Simulation summary

Q: What does HSE06 on r2SCAN geometries give for an In atom (bonded to 6 O; 2.88 Å from the defect) at interstitial H (charge +1; as a hydroxyl; nearest metals In at 2.7 Å, In at 2.7 Å, In at 2.8 Å, In at 2.8 Å and In at 2.9 Å) in amorphous In-Ga-Zn oxide (In:Ga:Zn = 10:1:1) (remark: such values missed their lab check, which had only other elements; a learned potential made the glass)?
A: The C_Q(¹¹⁵In) is -297 MHz.

Q: What does r2SCAN + transition-state theory with r2SCAN vibrations give for AuAl in P2$_{1}$/m (0.2 at.% excess Au, monoclinic angle β = 92°) (remark: this method missed its lab check on diffusion in compounds; a lower path may exist)?
A: The Arrhenius activation energy at 300 °C of the net-transport (not tracer) diffusivity of Au (across (001)) is 1.15 eV, the log10 of the net-transport (not tracer) diffusivity of Au in cm²/s at 100 °C (across (001)) is -20.3, the log10 of the net-transport (not tracer) diffusivity of Au in cm²/s at 300 °C (across (001)) is -14.7, the log10 of the net-transport (not tracer) diffusivity of Au in cm²/s at 400 °C (across (001)) is -13.3, the pre-exponential factor D$_{0}$ for net-transport (not tracer) diffusion of Au across (001) is 2e-05 cm²/s and the activation volume of the net-transport (not tracer) diffusivity of Au (across (001)) is 0.78 atomic volumes.

Task: estimate the r2SCAN result for gadolinium–scandium co-doped tetragonal ZrO$_{2}$ (P42/nmc), on 3.12% and 3.12% of cation sites respectively, with 1.56% of O sites vacant as compensation (fully relaxed Zr$_{30}$GdScO$_{63}$ supercell, one special quasi-random structure) (remark: not checked against measurements; 4f levels left out).
Answer: theoretical energy band gap (counting any defect levels) 4.48 eV

Task: estimate the r2SCAN + T-matrix and Boltzmann transport result for a B-on-O substitution in B1 MgO (charge state +3, off-site B (interstitial–vacancy-like), free-carrier scattering neglected, defect concentration 1×10²⁰ cm⁻³, 300 K, RTA) (remark: this method missed its lab check on dopants that give free carriers; the defect's scattering is probably a little low).
Answer: vibrational frequency below which modes carry 50% of the phonon heat flux 5.4 THz and phonon mean free path at 50% cumulative thermal conductivity 29 nm

Q: What does PBE0-D3(BJ)/SMD//B3LYP-D4 give for the reaction of the OH⁻ anion with GeH(SiH$_{3}$)$_{2}$–SiH$_{3}$ (model compound for SiGe) that cleaves the Ge–Si linkage in water (3 additional explicit water molecules, 1 M etchant, direct pathway without adduct formation) (remark: this method missed its lab check; no saddle was found, so a constrained structure stands in for it)?
A: The Gibbs free energy change from the isolated reactants to the first transition state, where the germanium–oxygen bond forms and the germanium–silicon bond breaks, at 25 °C is 132.1 kJ mol⁻¹.

Q: What does ωB97M-V/SMD//B3LYP-D4 give for the aqueous cleavage of the Sn-O bond of Sn(OH)3-OIn(OH)2(H2O) (a cluster model of an oxide of In, Ga, Zn or Sn, such as IGZO or ITO) by H2O2 (keeping its O-O bond) (microsolvated by 3 extra waters, 1 mol/L etchant, metal binds the entering ligand first) (remark: this method missed its lab check; includes the metal's uptake of water; the metal may hold too few waters; forms with a further bridge, which can be much lower, were left out)?
A: The reactant-complex free energy at 25 °C, referenced to the free reactants is -70.7 kJ mol⁻¹, the ΔG$_{TS1}$ relative to the sum of the isolated reactants (Sn–O bond making, T = 25 °C) is -62.0 kJ mol⁻¹, the relative Gibbs energy of intermediate 1 (bond intact, new group other than H2O on the metal center, 25 °C, separated reactants = 0) is -85.8 kJ mol⁻¹, the Gibbs free energy of the second intermediate (bond intact, new non-water ligand on the metal) relative to the separated reactants at 25 °C is -89.2 kJ mol⁻¹, the free energy of the third transition state (Sn-O bond breaking) with respect to the isolated reactants at 25 °C is -46.5 kJ mol⁻¹ and the ΔG of the product complex vs. separated reactants (25 °C) is -47.2 kJ mol⁻¹.

Q: What does r2SCAN+rVV10 give for a C atom (bonded to 2 O and C) of intact adsorbed acetic acid on bare (111)-oriented copper surface (adsorbed at an areal density of 1.14/nm²)?
A: The minimum C–O bond length is 1.23 Å, the largest bond length d(C–O) is 1.32 Å, the C–C bond length is 1.49 Å and the height above the topmost non-hydrogen atom of the adsorbate-free surface is 3.1 Å.

Q: What does r2SCAN give for a Ga atom (bonded to 4 O at 1.81 to 1.86 Å) in amorphous indium gallium zinc oxide with an atomic ratio of In:Ga:Zn = 1:4:1 (melt-quench model no. 2, without defects) (remark: such values missed their lab check; a learned potential made the glass)?
A: The C_Q (e²qQ/h) of ⁷¹Ga is -10.1 MHz and the η (EFG) is 0.30.

Task: estimate the r2SCAN with HSE06 band edges result for Cr in an interstitial position in zinc-blende GaP in F-43m (remark: a lower state may be missing; less sure for a partly filled d or f shell).
Answer: charge-state transition level (1+/0) referenced to the VBM 2.00 eV and charge-state transition level (1+/0) under the CBM 0.26 eV

Task: estimate the ωB97M-V/SMD//B3LYP-D4 with 12 explicit outer waters result for aqueous [Hf(C2O4)(H2O)6]²⁺ (square antiprismatic, singlet, ligand bound by 2 carboxyl O; ligand, in any protonation state: oxalate).
Answer: combined IAO charge of all outer-sphere H2O molecules 0.76 e

Task: estimate the HSE06 result for an Y-on-Si substitution in beta-Si$_{3}$N$_{4}$ (spin state with total moment 1 μB for defect charge -2 and 0 μB for defect charge -3, metastable form of the defect at charge -2) (remark: one charge is never the lowest (negative U)).
Answer: generalized coordinate change ΔQ, charge states -2/-3 3.97 amu^½ Å and peak atomic displacement for the -2/-3 charge-state pair 0.56 Å

Q: What does LDA on r2SCAN geometries give for the extrinsic stacking fault on (0001) in InN in P63mc?
A: The electron potential-energy step across the fault, towards the cation face is -0.248 eV.

Q: What does PBE0-D3(BJ)/SMD//B3LYP-D4 give for breaking of the Si–O bond in the SiO$_{2}$ model compound Si(OH)F$_{2}$-OSiH$_{3}$ by HF combined with H$_{3}$PO$_{4}$ under aqueous conditions (reactants plus 3 explicit H2O, preformed etchant complex conc. 1 M, associative mechanism) (remark: this method missed its lab check; in ωB97M-V/SMD it lies below a neighboring minimum, so is no barrier from that side)?
A: The Gibbs energy ΔG of transition state 2 (transfer of hydrogen) relative to the infinitely separated reactants at 25 °C is 38.5 kJ mol⁻¹ and the free energy of the third transition state (Si-O bond breaking) with respect to the isolated reactants at 25 °C is 40.5 kJ mol⁻¹.

Task: estimate the r2SCAN+rVV10 result for lone molybdenum atom on a free-standing one-layer 1H-WSe$_{2}$ membrane with a top-side Se vacancy dimer (adatom arriving from the upper side, at its relaxed position, 79-atom periodic layer).
Answer: HOMO energy relative to the vacuum level on the atom's side -4.83 eV and E$_{LUMO}$ − E$_{vac}$ (atom side) -4.11 eV

Q: What does r2SCAN give for the C54 TiSi2(001) / rock-salt TiN(001) junction (stacking order from bottom to top, 7:15 coincidence of surface cells, maximum strain 1.5%, 2° twist between close-packed rows of successive crystals, axes chosen so that a < b < c) (remark: this method missed its lab check; an idealized interface; it has moments that may be an artifact; a lower structure may exist)?
A: The adhesion work W$_{a}$ of TiN on underlying TiSi$_{2}$ is 1.38 J/m².

Q: What does r2SCAN+rVV10 give for an O atom (bonded to 2 Si and Ni of the surface) of reacted O3 (split into O (on Si) and 2 × O (on Ni and Si)) on clean NiSi(010) surface (indexed in Pnma with b as the shortest axis) (adsorbed at an areal density of 0.89/nm²) (remark: the thin slab distorts; the surface is metastable, as it has a lower form; other products may be lower)?
A: The shortest adsorbate–surface O–Si distance is 1.71 Å, the max. O-Si bond length (adsorbate-substrate) is 1.74 Å, the r(O_ads–Ni_surf) is 2.15 Å and the height above the topmost non-hydrogen atom of the adsorbate-free surface is 1.0 Å.